Calculated properties

crystal; system; method; remark; result
gas-phase dissociation ZnEt(NCO)⁻ → ZnEt + NCO⁻; -; ωB97M-V//ωB97X-D3(BJ); not checked against measurements; ΔE_diss(0 K) 1.33 eV
bare Cu(111) substrate; ordered monolayer of the thiol C11H24OS (R-SH → RS* + ½ H2, R = 11-hydroxyundecyl), 3.64 molecules per nm², 1 per cell; rev-vdW-DF2; without the metal adatoms that real thiolates bind; "number of gauche torsions along the tails, Ng 0 per cell; average number of bonds anchoring the adsorbate to the surface 2 per molecule; bond length ⟨r(S_mol–Cu_surf)⟩ 2.28 Å"
amorphous InZnO_x (In/Zn = 1/1); O atom (neighbours Zn at 1.95 Å (which has 4 O), In at 2.05 Å (5 O), In at 2.11 Å (6 O)), defect-free, quenched sample 1, 1 eV broadening, energy scale calibrated to ZnO's measured peak; LAK with a full core hole on r2SCAN geometries; "not checked against measurements; a learned potential made the glass"; "X-ray absorption cross-section σ at O K-edge peak 1 of 3 0.93 Mb; O K-edge XAS peak cross-section (peak 2 of 3) 0.75 Mb; absolute height of the 3rd of 3 oxygen K-edge absorption peaks 0.49 Mb"
adsorbed layer of (CH3)3CN on Si-terminated NbSi2(10-12); 2.05 nm² cell; rev-vdW-DF2; lies above a mixture of thinner and denser layers in rev-vdW-DF2; "work function Φ at 3.4 nm⁻² 3.58 eV; average Bader charge per adsorbate at a coverage of 3.4 nm⁻² -1.34 e"
fluorinated (-111) surface of monoclinic HfO2 with 18.3 F atoms per nm²; reaction HfCl3* + F* → Hf vacancy + HfFCl3(g) at a top Hf atom (originally bonded to already come out onto the surface, 6.3 Å from its site, and has 6 F), in a rebuilt form of the surface, 1.31 nm² cell; rev-vdW-DF2//r2SCAN+rVV10; "not checked against measurements; the surface has many rebuilt forms, and lower ones may exist; the surface is metastable, as it has a lower form"; energy required for desorption of the etch product 2.10 eV
Ir(Me-amd)(CO)2 adsorbed on Al/Ir-terminated IrAl(110); Me-amd: N,N'-dimethylacetamidinate; detailed balance with unit sticking on rev-vdW-DF2; this method missed its lab check on binding energies; "log10 of the rate constant for desorption in s⁻¹ at 200 °C -10.7; log10 of the rate constant for desorption in s⁻¹ at 300 °C -5.2; log10 of the rate constant for desorption in s⁻¹ at 400 °C -1.3"
Si(100)-2×1 with the dangling bond of every dimer atom saturated by one F; "etch step (*Ge)2(*SiF)SiF + HF(g) → (*Ge)(*SiF)SiF2 + *GeH (HF breaking the Si-Ge back bond; Ge in place of two of the site's Si neighbours), 1.18 nm² cell"; transition-state theory on HSE06-D3(BJ)//r2SCAN+rVV10; r2SCAN+rVV10 missed its lab check on barriers; "log10 of the rate of passage through the TS in s⁻¹ per free site from the gas-phase reactant at 1 Torr and 25 °C -17.8; log10 of the rate of passage through the TS in s⁻¹ per free site from the gas-phase reactant at 1 Torr and 250 °C -9.0; log10 of the rate of passage through the TS in s⁻¹ per free site from the gas-phase reactant at 1 Torr and 600 °C -4.2; decadic logarithm of the barrier-crossing rate constant in s⁻¹ from the adsorbed state at 25 °C -13.1; decadic logarithm of the barrier-crossing rate constant in s⁻¹ from the adsorbed state at 250 °C -2.4; decadic logarithm of the barrier-crossing rate constant in s⁻¹ from the adsorbed state at 600 °C 3.3"
gaseous Co(SiCl3)(CO)3⁺; doublet, cation of: tricarbonyl(trichlorosilyl)cobalt; ωB97X-D3(BJ); -; zero-point energy 0.849 eV